{"compound": "reaction Ru(CH2CHCHCH2)(PhEt)* → Ru(CH2CHCHCH)(PhEt)* + H* on Ru(0001) precovered with 7.5 NH per nm²", "system": "1.59 nm² cell, PhEt: ethylbenzene", "method": "RPBE//rev-vdW-DF2", "ETS − E(gas-phase reactant) [eV]": 2.96, "change in transition-state energy from the clean surface, with both energies relative to the gas [eV]": 2.52}
{"compound": "CH₃CH(CH₃)OH* → CH₃C(CH₃)OH* + H* on Ir(111) precovered with 11.6 F/nm²", "system": "1.03 nm² surface supercell", "method": "rev-vdW-DF2", "remark": "this method missed its lab check on clean surfaces' barriers; the barrier may be too low, as DFT didn't follow the whole path; any barrier to entering the layer is left out", "ETS − E(gas-phase reactant) [eV]": -1.69}